r²SCAN+rVV10 gives the reaction [C6H5N]H* + Ta(NMe2)5 → [C6H5N]Ta(NMe2)4* + HNMe2 (Ta(NMe2)5 = pentakis(dimethylamido)tantalum) at a full inhibitor layer of aniline (bound by aniline → C6H6N* + ½ H2; 2.0 per nm²) on bare W(110) (1.48 nm² cell) (remark: an unconfirmed saddle) a TS H···N distance, shorter reacting contact of 1.20 angstrom, a longer reacting H-N distance at the transition state of 1.45 angstrom, a TS Ta···N distance, shorter reacting contact of 2.21 angstrom and a longer reacting Ta-N distance at the transition state of 3.86 angstrom. rev-vdW-DF2//r²SCAN+rVV10 predicts that the reaction Ru(tmm)(CO)3 → C7H5O3Ru* + H* (by C-H scission, and then H2O leaves to the gas; Ru(tmm)(CO)3 = tricarbonyl(trimethylenemethane)ruthenium) at a full inhibitor layer of acetic acid (bound by AcOH + OH* → C2H3O2* + H2O; 5.7 per nm²), less one molecule per cell, on wurtzite CoO(0001) with 5.7 bridging OH per nm² (a model of native cobalt oxide) (1.40 nm² cell) (remark: not checked against measurements; from a constrained structure, not a true saddle; the highest top is that of the by-product's leaving; the true top may be higher; this method nearly closes the oxide's gap) has a saddle-point energy relative to the isolated reactants of 1.34 eV, an E_a from the adsorbed state of 1.91 eV and an energy of an earlier top, at which the bonds change (relative to the separated reactants) of 0.57 eV. HSE gives Al on Si's site next to Ga on Si's site in diamond cubic Si (Fd-3m) (charge -1, spin 1/2, about C3v symmetry, nucleus: Si with 3 Si at 2.34 to 2.36 Å and 1 Ga at 2.37 Å, 2.37 Å from the atom with the most spin, mean of 3 alike) (remark: the isotropic part lacks core polarization) a smallest-magnitude principal value of the ²⁹Si hyperfine tensor of -0.88 MHz, a ²⁹Si A-tensor principal component of second-largest magnitude of -1.77 MHz and a largest-magnitude principal value of the ²⁹Si hyperfine tensor of -10.1 MHz. HSE gives Mn on Hf's site in monoclinic HfO2 (P21/c) (charge +1, spin 2, about C1 symmetry, nucleus: Hf with 7 O at 2.04 to 2.22 Å, 3.1 Å from the atom with the most spin) (remark: hardly checked against measurements for such a metal; the ground state is unsure; the isotropic part lacks core polarization) an A_iso(¹⁷⁷Hf) of 6.20 MHz and an axial part (A∥ − A_iso)/2 of the ¹⁷⁷Hf hyperfine tensor of 0.38 MHz. scalar-relativistic r²SCAN gives the Nb + Mo system (two neutral atoms in free space) (lowest electronic state found, relative to the separate atoms) (remark: not checked against measurements) a pair potential V(r) at r = 0.3 Å of 10344.3 eV, a pair potential V(r) at r = 0.35 Å of 7010.9 eV, a pair potential V(r) at r = 0.4 Å of 4992.1 eV, a pair potential V(r) at r = 0.45 Å of 3504.6 eV, a pair potential V(r) at r = 0.5 Å of 2514.7 eV and a pair potential V(r) at r = 0.6 Å of 1406.8 eV. r²SCAN+rVV10 predicts that Al-doped wurtzite Ga0.75Sc0.25N with Al on 33.3% of cation sites (stress-free, one quasi-random Ga20Al16Sc12N48 cell) has a crystallographic density of 4.510 g/cm³, an effective polar phonon frequency normal to the c axis of 579 1/cm and an effective frequency of polar phonons polarised along c of 495 1/cm. CCSD(T)//ωB97X-D3(BJ) predicts that the gas-phase oxidative addition IrCl(CO)2 + SiH2Cl2 → IrH(SiHCl2)Cl(CO)2 (remark: the same calculation in ωB97M-V missed its lab check on transition metals' reaction enthalpies) has a ΔH of reaction at 298 K of -126.7 kJ/mol. RPBE predicts that Cl at the coherent Rh(111)/Ru(0001) interface (one solute atom per 0.75 nm², matched at 1:1 surface cells, rotated by 0°, Ru strained by -0.6% and -0.6%) (remark: not checked against measurements; an idealized interface, with no sites tried inside the Ru) has an E_seg,min (from a bulk Rh substitutional site, negative if bound) of -0.14 eV. HISS gives Pt on Ga's site in CuAu-I ordered InGaAs2 (P-4m2) (net spin 1 μB at charge 0 and 0 μB at charge -1) (remark: from an extrapolated curve; such barriers missed their lab check, and real ones can be far lower) a classical h⁺ capture barrier (CCD curve crossing, q_initial = -1) of 0.21 eV. DD-PBE0 gives Cl on O's site in amorphous Ga-Zn oxide (Ga:Zn = 1:5) (at an O site originally bonded to Zn at 1.82 Å, Zn at 2.05 Å, Zn at 2.12 Å, Zn at 2.18 Å, Fermi level at the conduction band minimum, against ½Cl2 and ½O2) (remark: a learned potential made the glass; not checked against measurements; one site in one model) a formation energy in charge state +1 of 1.68 eV and a formation energy in charge state -1 of 1.33 eV. r²SCAN-D4//ωB97X-D3(BJ) predicts that the gas-phase ion-pair formation e⁻ + SiMe2Cl → SiMeCl⁺ + CH3⁻ + e⁻ (remark: not checked against measurements) has a thermodynamic threshold (T = 0 K) of 10.93 eV. optB86b-vdW predicts that an antiparallel bilayer of ZrSe2 sliding from AbC AcB to AbC BaC stacking (at +2% biaxial strain, sites lettered from the bottom, anions in capitals) (remark: the same calculation in r2SCAN+rVV10 missed its lab check; sensitive to the choice of valence shells) has a Frenkel–Kontorova soliton width for a shear wall of 4.28 nm.